Computed values

tetragonal ordered AlTe$_{0.5}$S$_{0.5}$ (P4/mmm) | PET-OMat-S (machine-learned potential) | VRH shear modulus G: 26.46 GPa | Hill-averaged Young's modulus: 68.92 GPa | E$_{mix}$ (ref. AlTe and AlS, both Fm$\bar{3}$m): 110.0 meV/atom | ν$_H$: 0.302 | longitudinal acoustic velocity (polycrystalline average): 4.792 km/s | transverse sound velocity v$_t$ of the polycrystalline aggregate: 2.551 km/s
tetragonal Pd$_7$CuP$_2$ (palladium copper phosphide) (I4/mmm) | PET-MAD-S 1.6 (machine-learned potential) | VRH shear modulus G: 52.62 GPa | Hill-averaged Young's modulus: 141.0 GPa | elastic tensor component C$_{11}$: 210.0 GPa | elastic tensor component C$_{12}$: 115.5 GPa | elastic tensor component C$_{13}$: 113.8 GPa | elastic tensor component C$_{33}$: 214.8 GPa